First-principles data

Within DFT (PBE), Zn5MgS6 (Cm) (pressure: 2 GPa) is found to have a hole mass (harmonic mean over directions) of 0.504 m_e.

Within LAK, AlIn3N4 (Pm) ((001) in-plane biaxial strain of -3%) is found to have a hole mass (harmonic mean over directions) of 0.384 m_e.

Within DFT (LDA), InBN2 (Pmm2) (remark: doubtful: the gap is so narrow that the bands may be inverted) is found to have a hole mass (harmonic mean over directions) of 0.292 m_e.

Within DFT (PBEsol), MoW2O9 (Cmmm) (ε_[010] = +1.2%, uniaxial) (remark: doubtful: the gap is so narrow that the bands may be inverted) is found to have a hole mass (harmonic mean over directions) of 1.850 m_e.